Simulation summary

LDA (VWN) predicts that NiBr2 (space group R-3m) has a total magnetic moment per atom of 0.7 μ_B/atom.

LDA+U gives calcite-type cobalt carbonate (remark: not the ground state) a total magnetic moment per atom of 0.6 μ_B/atom.

MS2 predicts that a (111) film of cobalt (Co) (about 8 Å thick) has a total magnetic moment per atom of 1.8 μ_B/atom.

PW91 gives a (001) slab of vanadium(II) fluoride (VF2) (space group P42/mnm) (8.1 Å film) a total magnetic moment per atom of 1.0 μ_B/atom.

DFT-LDA predicts that a (010) slab of NbMnP (space group Pnma) (3.6 Å film) has a total magnetic moment per atom of 0.4 μ_B/atom.

DFT (PBE) gives a (0001) slab of ferric oxide (Fe2O3) (space group R-3c) (8.8 Å film) a total magnetic moment per atom of 0.8 μ_B/atom.

r2SCAN meta-GGA gives a (010) slab of Fe3Co (space group Immm) (4.0 Å film) a total magnetic moment per atom of 2.6 μ_B/atom.

DFT (PBEsol) predicts that a (001) film of Sr2VO4 (about 13 Å thick, with Ba for the outermost Sr) has a total magnetic moment per atom of 0.1 μ_B/atom.